DFT results

Si-terminated bare CoSi2(111) surface (outermost trilayer Si-Co-Si), surface Si atom (bonded to H, 3 Co and 2 Si, and to Ge of the adsorbate; 0.1 Å below the adsorbate-free surface's top heavy atom) beside reacted GeH4 (split into GeH2 (on Co and Si) and 2 × H (on Si)), surface coverage 0.91 nm⁻² / RPBE ΔSCF on r2SCAN+rVV10 geometries (remark: its lab check passed, but had no case like this; other products may be lower) / binding energy of the Si 2p3/2 photoemission line (zero at the Fermi level, calibrated using one measured line) 99.50 eV / E_B(Si 2p3/2) − E_B(substrate Si 2p3/2) 0.00 eV
Si(100)-(2×1) with the dangling bond of every dimer atom saturated by one H, C atom (in C4F5; bonded to 2 C and F) of reacted hexafluorobutadiene (split into C4F5 (on Si) and F (on Si)), surface coverage 0.85 nm⁻² / r2SCAN ΔSCF on r2SCAN+rVV10 geometries (remark: not checked against measurements; other products may be lower) / core-level C 1s binding-energy shift (relative to C bonded to 2 C and F in gaseous C4F6) -2.08 eV / initial-state part of the C 1s shift (relative to C bonded to 2 C and F in gaseous C4F6) -0.47 eV / final-state (screening) part of the C 1s shift (relative to C bonded to 2 C and F in gaseous C4F6) -1.61 eV
reaction TiCpCl* → Ti(Cp)* + Cl* on Al-terminated γ-TiAl(110) / harmonic transition-state theory on RPBE//rev-vdW-DF2 (remark: may include the slab's own magnetism) / log10 of the forward rate constant in s⁻¹ at 200 °C 8.6 / log10 of the forward rate constant in s⁻¹ at 300 °C 9.4 / log10 of the forward rate constant in s⁻¹ at 400 °C 9.9 / log10 of the site-normalized backward rate constant in s⁻¹ at unit coverages, 300 °C 9.7
non-polar Pbcn phase of Hf0.5Zr0.5O2 with 6.25% of the cations replaced by Sc and 1.56% of the O sites vacant for charge compensation, epitaxially strained to the (001) plane of the polar phase at -3% biaxial strain, in its own lowest-energy orientation, single Hf15Zr15Sc2O63 SQS / HSE06 on r2SCAN+rVV10 geometries (remark: not checked against measurements) / energy difference from the polar Pca2_1 film, E − E_film(Pca2_1) -22.7 meV per formula unit
bare NiAl(110), surface Ni atom (bonded to H, 6 Al and 4 Ni, and to Ge of the adsorbate; level with the adsorbate-free surface's top heavy atom; one of 2 alike) beside reacted GeH4 (split into GeH3 (on Ni) and H (on Ni)), coverage 1.08 per nm² / PBEsol ΔSCF on r2SCAN+rVV10 geometries (remark: its lab check passed, but had no case like this; other products may be lower) / binding energy of the Ni 2p3/2 photoemission line (zero at the Fermi level, calibrated using one measured line) 853.00 eV / E_B(Ni 2p3/2) − E_B(substrate Ni 2p3/2) 0.13 eV
gaseous Mo(CF3)Cl5, name: pentachloro(trifluoromethyl)molybdenum / ωB97M-V//ωB97X-D3(BJ) / Cl 3p AO contribution to the ionized MO (vertical ionization) 80 % / Mo 4d AO contribution to the ionized MO (vertical ionization) 7 % / C 2p AO contribution to the ionized MO (vertical ionization) 5 % / F 2p AO contribution to the ionized MO (vertical ionization) 4 % / r_rms (ionized orbital, vertical ionization) 1.9 Å
a-Si4O5N2, one H2O molecule, site of lowest insertion energy in one supercell, nearest atom of the unperturbed glass 2.82 Å from its center, tightest contact H–O 2.04 Å / PBE0-D3(BJ) on r2SCAN+rVV10 geometries (remark: not checked against measurements; a learned potential made the glass; for the intact gas, which may also react with the glass) / solution energy (relative to the free gas, negative if bound) -0.52 eV
antipolar orthorhombic (Pbca) Hf0.5Zr0.5O2 doped with 3.12 cat.% Mg, charge-compensated by oxygen vacancies on 1.56% of the O sites, epitaxially strained to the (001) plane of the polar phase at -3% biaxial strain, in its own lowest-energy orientation, single Zr16Hf15MgO63 SQS / DFT-r2SCAN (remark: not checked against measurements) / shortest lattice parameter of the pseudocubic cell 4.898 Å / intermediate pseudocubic lattice constant 5.100 Å / length of the longest pseudocubic cell edge 5.292 Å
*CH3CCH → *CH3C + *CH on the Si-terminated (111) facet of C54-TiSi2 / RPBE//rev-vdW-DF2 / energy barrier for the surface reaction from the adsorbed initial state 1.45 eV / transition-state energy referenced to the vapour-phase reactant -0.09 eV
tetragonal WSi2 (space group No. 139), vacancy-mediated migration of Mo, substitutional on the W site, paired with V_W / DFT-r2SCAN (remark: not checked against measurements; may not be converged with the cell's size; a structure wasn't relaxed in its final electronic state) / solute–vacancy binding enthalpy at 0 K (positive when the pair is bound) 0.02 eV
reaction Si(O)HBr(g) → SiHBr(g) + O(g) / ωB97M-V//ωB97X-D3(BJ) (remark: not checked against measurements) / dissociation energy at 0 K 5.91 eV
gaseous PCl2(OSiMe3), name: dichloro(trimethylsiloxy)phosphine / r2SCAN-D4//ωB97X-D3(BJ) (remark: not checked against measurements) / vertical ionization potential 9.35 eV / adiabatic ionization potential 8.56 eV / adiabatic electron affinity E_ea 1.08 eV / anion vertical detachment energy 3.06 eV
low-density non-crystalline InGaZnO4 (mass density 5.53 g/cm³), In atom (bonded to 4 O; to 5 O without the defect; 2.51 Å from the defect) at an O vacancy holding one H (charge +1; as H on metal; the missing O was bonded to 3 In and 1 Ga; nearest metals Ga at 1.9 Å, In at 2.5 Å, In at 2.5 Å, In at 2.6 Å and Ga at 3.3 Å) / DFT-r2SCAN (remark: such values missed their lab check, which had only other elements; a learned potential made the glass) / QCC C_Q for In-115 199 MHz / electric field gradient asymmetry parameter 0.85
Σ19 (32-50) twin boundary in WC-type TaN / DFT-r2SCAN (remark: not checked against measurements) / work of cohesion of the perfect crystal across the grain-boundary planes 6.66 J/m²
beta-Ga2O3 (space group C2/m), C on O's site next to F on O's site, charge +1, on the O site with 3 Ga at 1.84 to 1.94 Å, atom: F with 3 Ga at 1.91 to 2.26 Å, part of the defect / PBEsol ΔSCF on r2SCAN geometries (remark: such values missed their lab check, which had only other elements) / F 1s core-level binding energy shift relative to substitutional F on the O site in charge state +1 -0.18 eV
Rh_2/ZrN(100) (clean surface), adsorption only, no surface reaction / RPBE (remark: the same calculation in r2SCAN+rVV10 missed its lab check; the program warned about an electronic state) / energy of the heaped or upright form less the flat-lying form 1.75 eV
amorphous phase of In-Ga-Zn-O with 4:1:1 cation stoichiometry, O atom (bonded to 2 In and 1 Ga; to 2 In and 2 Ga without the defect; 3.24 Å from the defect) at an O vacancy (charge 0; the missing O was bonded to 2 In and 1 Ga; nearest metals In at 1.6 Å, In at 1.8 Å, Ga at 2.8 Å, In at 3.2 Å and In at 3.9 Å) / HSE06 on r2SCAN geometries (remark: such values missed their lab check; a learned potential made the glass; includes a lasting rearrangement of the glass) / ¹⁷O quadrupole coupling C_Q (eQV_zz/h) 4.97 MHz
NH2/NH-terminated amorphous Si3N4 (4.3 NH2/nm², 4.3 NH/nm²), reaction N-H* + Hf(NMe2)4 → N-Hf(NMe2)3* + HNMe2 (Hf(NMe2)4 = tetrakis(dimethylamido)hafnium) at a full inhibitor layer of CF3COOH (bound by CF3COOH + NH2* → C2O2F3* + NH3; 3.4 per nm²), less one molecule per cell,, 1.16 nm² supercell / r2SCAN+rVV10 (remark: one patch of a glass that a learned potential made; the slab has a lower form) / shortest reacting H–N distance at the TS (of 4) 1.01 Å / reacting hydrogen–nitrogen distance at the transition state, longest of 4 3.44 Å / TS Hf···N distance, shorter reacting contact 2.17 Å / max of the two reacting Hf-N distances at the TS 2.81 Å
an O vacancy with added N near the interface of amorphous Al2O3 on amorphous InGaZnO4, 2.4 Å into the amorphous InGaZnO4 from interface 1 / DFT-r2SCAN (remark: one site in one model; a metastable level in HSE06; the glass itself may hold the carrier; includes a wider rearrangement of the stack; the same calculation in HSE06 missed its lab check) / +1/0 CTL referenced to the VBM of amorphous InGaZnO4 0.96 eV
trigonal Sc2C (space group No. 164) / r2SCAN+rVV10//rev-vdW-DF2 (remark: not checked against measurements; counts from a magnetic state of an element, which rev-vdW-DF2 finds nonmagnetic) / enthalpy of formation at 298 K (harmonic approximation) -0.584 eV per atom
face-centered cubic Pb, (001) single crystal, transport along [110], fully diffuse surface scattering (p = 0) / r2SCAN + a Boltzmann size-effect model (remark: the phonons aren't converged; the lattice has imaginary phonons at 295 K in one or more functionals) / resistivity at 295 K for a film thickness of 5 nm 29.1 μΩ cm / resistivity at 295 K for a film thickness of 10 nm 23.3 μΩ cm / resistivity at 295 K for a film thickness of 20 nm 20.4 μΩ cm
an isolated pair of neutral Co and Rh atoms, lowest electronic state found, relative to the separate atoms / scalar-relativistic LDA (remark: not checked against measurements) / interaction potential at an internuclear distance of 0.3 Å 7780.9 eV / interaction potential at an internuclear distance of 0.35 Å 5223.2 eV / interaction potential at an internuclear distance of 0.4 Å 3620.8 eV / interaction potential at an internuclear distance of 0.45 Å 2584.4 eV / interaction potential at an internuclear distance of 0.5 Å 1896.7 eV / interaction potential at an internuclear distance of 0.6 Å 1008.7 eV
the gas-phase dissociation CoF2Cl⁺ → CoFCl + F⁺ / ωB97M-V//ωB97X-D3(BJ) (remark: not checked against measurements; a ground state's spin is unsure) / ΔE of dissociation at 0 K 8.39 eV
amorphous phase of In-Ga-Zn-O with 1:4:1 cation stoichiometry, O atom (bonded to 3 Ga at 1.84 to 1.91 Å), sample 2, generated by quenching, no defect introduced / HSE06 on r2SCAN geometries (remark: such values missed their lab check; a learned potential made the glass) / ¹⁷O quadrupole coupling C_Q (eQV_zz/h) 5.81 MHz
gas-phase dissociative electron attachment e⁻ + HtBu-amd → CH3C(NH)NC(CH3)3⁻ + tBu, parent molecule: N,N'-di-tert-butylacetamidine / r2SCAN-D4//ωB97X-D3(BJ) (remark: not checked against measurements) / thermodynamic threshold energy at 0 K 0.91 eV
tetragonal Mo2N (space group No. 141), diffusion of interstitial Ag / DFT-r2SCAN / Bader atomic charge of silver in the transition-state configuration -0.23 e / magnetic moment of Ag at the transition state 0.0 μB / relaxation volume at the saddle point 24.5 Å3 / closest Ag-Mo contact in the saddle-point configuration 2.35 Å / closest Ag-N contact in the saddle-point configuration 2.46 Å
Si segregant at the Ta-terminated Rh(111)/WC-type TaN(0001) coincidence interface, Γ = 1/1.00 atoms/nm², 16:13 interface supercell, twisted by 13.9°, TaN lattice strained 1.5% and 1.5% / DFT-PBEsol (remark: not checked against measurements; an idealized interface, with no sites tried inside the TaN) / impurity segregation energy from substitutional solution in bulk rhodium, energetically most favourable site (negative if bound) -0.03 eV
Si-Ge hydrolysis step in acidic wet etching of SiGe (modeled by the Si(GeH3)(OH)2-GeH3 cluster) with aqueous H3O⁺, 3 added explicit waters, c(etchant) = 1 mol/L, associative path instead of the lowest path located / ωB97M-V/C-PCM//B3LYP-D4 (remark: this method missed its lab check; a structure keeps a stray imaginary mode; probably too high, as the hydronium must stay beside the bond; ωB97M-V's barriers for Ge and SiGe are far above those from measured etch rates) / Gibbs energy of activation at 25 °C taken as the largest increase from the reactants or any preceding minimum 151.2 kJ mol⁻¹
α-Al2O3 (space group R-3c), La on Al's site next to interstitial H, charge -1, atom: O with 3 Al at 1.74 to 1.91 Å, 1 La at 2.16 Å and 1 O at 2.27 Å, 2.0 Å from the defect / r2SCAN ΔSCF (remark: such values missed their lab check) / O 1s core-level shift relative to the perfect crystal -1.29 eV / initial-state O 1s binding-energy shift with respect to the pristine crystal -1.20 eV / final-state contribution to the O 1s core-level shift relative to the perfect crystal -0.09 eV
reaction Si2H6* → 2 SiH3* on Ni-terminated δ-Ni2Si(100) (axes b < a < c) / RPBE//rev-vdW-DF2 (remark: an earlier saddle may be higher; it probably has a faster way to split) / energy barrier for the surface reaction from the adsorbed initial state 0.83 eV / transition-state energy referenced to the vapour-phase reactant -1.23 eV
monoclinic As2Se3 (space group No. 14), Ge at the As position (Ge(As)), 4e site, 3-fold Se coordination, ⟨d⟩ = 2.42 Å / r2SCAN+rVV10 with HSE06 band edges (remark: a charge may not be stable; this method missed its lab check) / donor level (+1/0) above E_v 0.72 eV / donor level (+1/0) below E_c 1.27 eV / acceptor level (0/−1) above E_v 0.76 eV / acceptor level (0/−1) below E_c 1.24 eV
amorphous ZrF4, reaction Zr* + 4 F* + 4 SiCl4(g) → Zr vacancy + ZrCl4(g) + 4 SiFCl3(g) at a top Zr atom (originally bonded to 6 F), 1.39 nm² surface cell / ωB97M-V//r2SCAN+rVV10 (remark: r2SCAN+rVV10 missed its lab check on which materials etch; one site of one small amorphous model) / net reaction energy per atom removed 1.76 eV